ωB97X-D3(BJ) predicts that a ligand-exchange intermediate for In(CH3)3(g) + BH3(g) → InH(CH3)2(g) + BH2CH3(g) (on the singlet surface, new bonds made with the old ones still present) has a B-C bond distance (bond that forms during the reaction) of 1.67 Å and a Mayer bond order of the B–C bond formed in the reaction of 0.95.
ωB97X-D3(BJ) predicts that gaseous BMe2(SiCl3)⁻ (doublet, anion of: dimethyl(trichlorosilyl)borane) has a center–ligand internuclear distance R(B–C) of 1.604 Å, a r(B-Si) of 1.911 Å, a C-B-C bond angle of 119 degrees and a θ_C-B-Si of 120 degrees.